Compound	Space group	System	Method	Work function [eV]	lab value
C	-	nanosheet	SCAN	4.26	-
(0001) C40 NbSi2 surface	No. 181	11.0 Å slab	r²SCAN	4.05	NbSi2 (P6222): work function = 4.19 eV (298 K)
ZrTe5	-	neutral vacant Zr site in a sheet, 36-site supercell	GGA-PBEsol	4.83	-
CuCrSe2	R3m	(11-20) surface, 3.7 Å film	GGA-PBEsol	4.82	-
(101) CoSc2 surface	No. 140	6.3 Å slab	r²SCAN	3.47	-
1T-TiSe2	No. 164	nanosheet, number of layers: 2	GGA-PBEsol	5.46	-
(11-20) CuCo surface	No. 187	8.6 Å slab	optB86b-vdW	4.68	-
ReMoV2S8	-	nanosheet	GGA-PBE	5.76	-